First-principles data

intermetallic PdIn2 in No. 225
functional: PET-OMat-S (machine-learned potential)
formation energy: -0.4 eV per atom

intermetallic TaAu3 in No. 59
functional: DFT (r2SCAN)
volume: 17 Å³ per atom

intermetallic Co3Pd2 in No. 123
functional: DFT (r2SCAN)
density of states within about 0.2 eV of the Fermi level: 0.703 states/eV per atom
spin polarisation near the Fermi level: -59.98 %
shear modulus (Hill average): 55.28 GPa
Young's modulus (Hill average): 151.6 GPa
elastic constant C11: 366.8 GPa
elastic constant C12: 76.10 GPa

platinum tin selenide PtSnSe3 in No. 12
functional: rev-vdW-DF2
volume: 27 Å³ per atom

intermetallic CaLaGaSn in No. 38
functional: SG4
density of states within about 0.2 eV of the Fermi level: 0.560 states/eV per atom
mean Fermi velocity: 3.056 10⁵ m/s

Mg2Ge2P3As in Pm
functional: hybrid DFT (HSE06)
volume: 23 Å³ per atom

CoPdAu2In in P3m1, -1% uniaxial strain along [0001]
functional: HISS
density of states within about 0.4 eV of the Fermi level: 0.316 states/eV per atom
largest spin moment on one atom: 2.058 μB
energy relative to the unstrained cell: 0.976 meV/atom
uniaxial stress, positive in tension: -1.726 GPa

SrGaTaO5 in C2/c
functional: DFT-PBEsol
bulk modulus: 112 GPa